DFT results

DFT (r2SCAN) gives Pt8NiLaCa2 (R-3m, #166) a bandgap calculated with spin–orbit coupling (SOC) of 0.00 eV.

DFT (r2SCAN) predicts that Sr6N3BrF2 (P-3m1, #164) has a calculated minimum direct energy gap of 2.13 eV.

DFT (r2SCAN) gives Y2Ru2Si2C (C2/m) a bulk modulus B_0 of 138 GPa.

DFT (r2SCAN) predicts that RhNb (P2/m, #10) has a modulus of elasticity in shear of 49.1 GPa, an E-modulus of 138 GPa, a Poisson ratio (ν) of 0.40, a ρ of 10.4 g/cm^3, an incompressibility K of 229 GPa and a universal elastic anisotropy index of 3.5.

DFT (r2SCAN) gives AuCu3Sc4 (Pmmm, #47) a ΔE_f of -0.41 eV atom⁻¹.

DFT (r2SCAN) gives IrCoLa2 (Amm2, #38) a resistivity × MFP, worst axis of 37.7 ×10⁻¹⁶ Ω m².

DFT (r2SCAN) gives Ni4CrSc (F-43m, #216) an interband ε_2 at 3 eV of 11 and an interband ε_2 at 5 eV of 7.3.

r²SCAN+rVV10 predicts that ZnNa6Br6Cl2 (Fm-3m, #225) has a calculated minimum direct energy gap of 4.00 eV.

DFT (r2SCAN) predicts that AuAgY2O4 (P-6m2, #187) has a hole eff. mass (ab plane) of 0.89 m₀.

DFT (r2SCAN) predicts that InAu6Cu (P4/mmm, #123) has a ΔE_f of -0.07 eV atom⁻¹.

r²SCAN+rVV10 predicts that BiRa2I (R-3m, #166) has an electron DOS effective mass of 1.0 m₀, a N_C (300 K) of 2.5e+19 cm^-3, an energy of the next conduction band above the lowest one of 1.30 eV, a hole effective mass m_p* of 2.4 m₀, a hole DOS mass m_dh of 11 m₀ and an effective density of states for holes at room temperature of 8.5e+20 cm^-3.

r²SCAN+rVV10 gives Pu2KBr8 (P-1, #2) a m(Pu) of 4.38 Bohr magnetons.

r²SCAN+rVV10 gives Nb4HfCo2Se12 (C2/m, #12) an atomic volume of 21.9 Å³/atom.

r²SCAN+rVV10 predicts that TlNF (P21/c) has an EFG tensor eigenvalue V_zz for F of 0.88 ×10²¹ V/m² and a quadrupole asymmetry parameter for fluorine of 0.02.

DFT (r2SCAN) gives CdDy2Ge2 (P4/mbm, #127) an interband ε_2 at 3 eV of 21 and an interband ε_2 at 5 eV of 8.1.

DFT (r2SCAN) gives Zn5Rh2Y4 (P2/m, #10) a free-carrier plasma energy without interband screening of 4.07 eV, an unscreened plasma energy (minimum over polarisation directions) of 3.89 eV, a first (lowest) plasmon energy of 12.50 eV, a plasmonic quality factor −ε_1/ε_2 at 633 nm of 0.56, a percentage of solar radiation absorbed by an opaque slab of 34 % and a visible light transmission (VLT) through a 10 nm film of 31 %.

DFT (r2SCAN) gives La3Th2UN6 (C2/m) a plasma energy ħω_p of 2.55 eV, a r.m.s. Fermi speed of 3.56 ×10⁵ m/s, a ρ·λ of 29.0 ×10⁻¹⁶ Ω m², a minimum plasma frequency of 2.27 eV, a maximum plasma energy ħω_p of 2.78 eV and a ρ_0λ along the best axis of 25.5 ×10⁻¹⁶ Ω m².

DFT (r2SCAN) gives BaNi8P4 (I4/m) a reflectivity at 450 nm of 47 %, a reflectivity at 550 nm of 48 %, a reflectivity at 633 nm of 55 % and a reflectivity at 650 nm of 57 %.

r²SCAN+rVV10 predicts that LaGa2Bi (P4/mmm) has a plasma energy ħω_p of 5.09 eV, a r.m.s. Fermi speed of 8.44 ×10⁵ m/s, a ρ·λ of 16.7 ×10⁻¹⁶ Ω m², a minimum plasma frequency of 4.97 eV, a maximum plasma energy ħω_p of 5.31 eV and a ρ_0λ along the best axis of 15.2 ×10⁻¹⁶ Ω m².

DFT (r2SCAN) predicts that Fe2SrPN (Cmcm, #63) has a Sr-4d N(E_F) per eV per Sr atom of 0.039, a Fe-3d N(E_F) per eV per Fe atom of 0.23, a P-3p N(E_F) per eV per P atom of 0.028 and a N-2p N(E_F) per eV per N atom of 0.063.

DFT (r2SCAN) predicts that Hf3NiAl2N (Fd-3m) has an interband ε_2 at 3 eV of 9.7 and an interband ε_2 at 5 eV of 8.2.

DFT (r2SCAN) predicts that PuLa2Rb2O6 (C2/m, #12) has a m(Pu) of 3.54 Bohr magnetons.

r²SCAN+rVV10 predicts that AlGaBa2Te5 (Cmc2_1, #36) has an energy separation ΔE to the next valence band of 0.02 eV.

r²SCAN+U+rVV10 predicts that MoCr2O8 (Cmm2, #35) has a bulk modulus B_0 of 73 GPa.

DFT (r2SCAN) predicts that AlFe8NbTa2 (P3m1, #156) has an EFG tensor eigenvalue V_zz for Nb of 0.06 ×10²¹ V/m², a quadrupole asymmetry parameter for niobium of 0.00, a Nb quadrupolar coupling constant C_Q (absolute value) of 0.432 MHz, a highest-frequency Nb NQR line of 0.072 MHz, an EFG tensor eigenvalue V_zz for Al of -0.05 ×10²¹ V/m² and a quadrupole asymmetry parameter for aluminum of 0.00.

DFT (r2SCAN) predicts that WNa5O6 (C2/m, #12) has an average QTAIM atomic volume of Na of 8.0 Å³, an average QTAIM atomic volume of W of 8.7 Å³ and an average QTAIM atomic volume of O of 16.1 Å³.

r²SCAN+rVV10 gives MnS2 (C2/m, #12) a hole DOS mass m_dh of 0.97 m₀, an effective density of states for holes at room temperature of 2.4e+19 cm^-3 and a ΔE to next VB (same spin) of 0.00 eV.

r²SCAN+rVV10 gives C7H5AgN2 (P2_1/c, #14) a C–H nearest-neighbor distance of 1.08 Å, a C–N nearest-neighbor distance of 1.34 Å and an Ag–N nearest-neighbor distance of 2.09 Å.

r²SCAN+rVV10 gives HgCs2I4 (P2_1/m, #11) an energy above the convex hull of 0.0 meV atom⁻¹, an atomisation energy per atom of 2.36 eV atom⁻¹, a ρ of 4.90 g/cm^3 and an E_form (SOC) of -1.193 eV atom⁻¹.

DFT (r2SCAN) gives Mo2Cu3O10 (P2_1/c, #14) a bulk modulus B_0 of 36 GPa.

r²SCAN+rVV10 predicts that BrF5 (Cmc2_1, #36) has an electron DOS effective mass of 5.6 m₀, a N_C (300 K) of 3.3e+20 cm^-3, an energy of the next conduction band above the lowest one of 0.20 eV, a hole effective mass m_p* of 2.2 m₀, a hole DOS mass m_dh of 5.2 m₀ and an effective density of states for holes at room temperature of 3e+20 cm^-3.

r²SCAN+rVV10 gives La2Co (C2/m) a plasma energy ħω_p of 2.84 eV, a r.m.s. Fermi speed of 3.80 ×10⁵ m/s, a ρ·λ of 24.8 ×10⁻¹⁶ Ω m², a minimum plasma frequency of 1.79 eV, a maximum plasma energy ħω_p of 3.59 eV and a ρ_0λ along the best axis of 17.0 ×10⁻¹⁶ Ω m².